DFT results

ordered In$_{0.25}$Al$_{0.75}$As$_{0.5}$Sb$_{0.25}$P$_{0.25}$ (Pm) was studied in r2SCAN, where its Al-site bond length averaged over the 4 nearest neighbours equals 2.511 Å.
Hg$_{3}$STe$_{2}$ (Imm2) (lattice parameters set to Cd$_{3}$STe$_{2}$ values) was studied in r²SCAN+rVV10, where its calculated energy gap equals 0.00 eV.
Within r2SCAN, D019 Ni$_{3}$Sn ((0001) biaxial strain, ε = +1.6%) is found to have a unit-cell edge length a of 5.329 Å, a c-axis length of 4.159 Å, a theoretical density of 9.572 g/cm³, a mean NN distance of 2.560 Å, a shortest Sn–neighbor distance in the first coordination shell of 2.631 Å and a longest Sn–X distance (X = first-shell neighbor) of 2.665 Å. As measured, unstrained Ni3Sn (LT, Mg3Cd type, P63/mmc) has a = 5.293, c = 4.249 Å (powder, X-ray diffraction).
Within HSE06, Al$_{2}$Ga$_{2}$N$_{3}$Sb (Cm) is found to have a formation energy per atom of -0.31 eV atom⁻¹.
Within optB86b-vdW, AgCdLiSe$_{3}$SiTe (P1) is found to have a V/N of 26.2 Å3/atom.
Within HSE06, AsCaNi$_{4}$P$_{2}$ (P4/mmm) is found to have a V/N of 13.7 Å3/atom.
Br$_{4}$MnRb$_{2}$ (I4/mmm) was studied in r²SCAN+rVV10 (remark: not the ground state; doubtful: it includes the strain energy of another functional's geometry), where its formation energy per atom equals -1.86 eV atom⁻¹.
cubic BaZrO3 (Pm-3m) (+1% uniaxial strain along [001]) was studied in GW (G₀W₀@HSE06), where its calculated energy gap equals 5.13 eV. When unstrained BaZrO3 (cubic perovskite, Pm-3m) is measured, the band gap is 5.3 eV.
ordered Sr$_{0.5}$Ca$_{0.5}$Si$_{2}$ (P$\bar{3}$m1) was studied in PET-OMat-S (machine-learned potential), where its formation energy per atom equals -0.36 eV atom⁻¹.
ordered W$_{0.5}$Mo$_{0.5}$Ge$_{0.5}$Si$_{1.5}$ (Cm) was studied in r2SCAN, where its V/N equals 13.8 Å3/atom.
Within HSE06, BiInTe$_{2}$ (R3m) (remark: doubtful) is found to have a CBM effective mass of 0.22 m0.
Ni$_{3}$Sc$_{5}$ (P4/mmm) was studied in HSE06, where its V/N equals 18.3 Å3/atom.
Within r2SCAN, HfZr3Pd2 (P4mm) (remark: without LO-TO splitting) is found to have an ω$_{max}$(Γ) of 221 cm⁻¹.
Within PBEsol, BaCuF$_{4}$ (P4/mbm) is found to have a Debye temperature derived from elastic moduli of 282.5 K.
Within PBEsol, AlGaTiV (Pmmm) is found to have a S-wave velocity of the polycrystalline material of 3.485 km/s and a Debye temperature derived from elastic moduli of 475.1 K.
S$_{3}$Y$_{2}$ (C2/m) (lattice parameters set to Sc$_{2}$S$_{3}$ values) was studied in HSE06, where its calculated smallest direct gap equals 2.331 eV. In experiments on unstrained S3Y2 (monoclinic, P21/m), the band gap is 2.58 eV.